Simulation summary

Crystal; Case; Theory; Remark; Initial-state Si 2p binding-energy shift from the perfect crystal (mean over 7 atoms 3.1 Å from the defect's centre, the lower in value of 2 sorts there) [eV]; Initial-state Si 2p binding-energy shift from the perfect crystal (mean over 4 atoms 3.1 Å from the defect's centre, the higher in value of 2 sorts there) [eV]
4H-carborundum; substitutional gold impurity at the silicon site (Au(Si)), 4H polytype, -3 charge state, Si site with 4 C neighbors at 1.89–1.90 Å; r²SCAN; "such values missed their lab check; the frozen core may make Si's shifts 10 to 20% too large"; -1.40; -1.34